Computed values

Task: estimate the r2SCAN-D4//ωB97X-D3(BJ) result for gaseous IMe (name: 1,3-dimethylimidazol-2-ylidene) (remark: this method's mean absolute error is over its lab check's limit).
Answer: IP_vert 7.91 eV

Q: What does rev-vdW-DF2 give for the SiH2I/Mo(110) adsorption system (remark: some starts fell apart, so it may be short-lived)?
A: The net charge of the adsorbed species by Bader analysis is -0.56 e, the ΔΦ (after minus before adsorption) at one adsorbate per 1.12 nm² is 0.14 eV and the top harmonic vibrational frequency of the adsorbed species is 1452 cm⁻¹.

Q: What does hybrid DFT (HSE06) give for a Mn-for-Al substitution in wurtzite AlN (P6_3mc) (remark: this method missed its lab check)?
A: The q_max (stable charge states) is 2 e and the lowest value of q among the stable charge states is -1 e.

Task: estimate the ωB97M-V//ωB97X-D3(BJ) result for gas-phase elimination of atomic chlorine from HfClBr3⁺ yielding HfBr3⁺ (remark: not checked against measurements).
Answer: ΔE_diss(0 K) 2.32 eV

Q: What does LAK on r2SCAN geometries give for an H atom (neighbours Ga at 1.53 Å (which has 4 O); nearest O at 2.53 and 2.62 Å; H at 2.09 Å) at an O vacancy holding two H (charge 0; as two H on metals; the missing O was bonded to 3 Ga; nearest metals Ga at 2.0 Å, Ga at 2.0 Å, Ga at 2.5 Å, Ga at 3.2 Å and Ga at 3.6 Å) in a-InGaO (In:Ga = 1:5) (remark: such values missed their lab check, which had only other elements; a learned potential made the glass)?
A: The ²H C_Q is 0.092 MHz and the quadrupolar asymmetry parameter η_Q is 0.08.

Task: estimate the transition-state theory on HSE06-D3(BJ)//r2SCAN+rVV10 result for the reaction O-H* + Mo(C6H6)2 → O-Mo(C6H6)(C6H6·H)* at a full inhibitor layer of (dimethylamino)trimethylsilane (bound by SiMe3(NMe2) + H* → SiC3H9* + C2H7N; 2.8 per nm²), less one molecule per cell, on amorphous SiO2 with 4.1 OH per nm² (1.45 nm² cell, gas at 10 Pa) (remark: not checked against measurements; one patch of a glass that a learned potential made; the slab has a lower form; with estimated vibrations).
Answer: Arrhenius activation energy E_a with the adsorbed state as initial state, T = 250 °C 2.26 eV, log10 of the first-order rate constant for reaction of the adsorbed species, in s⁻¹, at 250 °C -9.8 and log10 of the rate constant of the reverse reaction in s⁻¹ at 250 °C 1.4

Q: What does PBEsol at r2SCAN's lattice give for a pair made of a Si-for-Al substitution and an O-for-As substitution in cubic AlAs (charge +1, C3v symmetry, local vibrational mode: the highest of 5, 2-fold degenerate)?
A: The harmonic mode frequency ω (64-site supercell, Brillouin zone sampled at one point) is 480 cm⁻¹.

Task: estimate the optB88-vdW//PBE0-D3(BJ) result for the gas-phase reaction Co(Me-amd)2 → Co(Me-amd) + Me-amd (Me-amd: N,N'-dimethylacetamidinate) (remark: not checked against measurements; a ground state's spin is unsure).
Answer: ΔH_r(T = 298 K) 348.2 kJ mol⁻¹